DFT results

Y3Pt4As4 [#71] by WC (remark: doubtful: it includes the strain energy of another functional's geometry) => enthalpy of formation -0.98 eV/atom
Mg2Y3Ga [#164] by DFT-r2SCAN => enthalpy of formation -0.32 eV/atom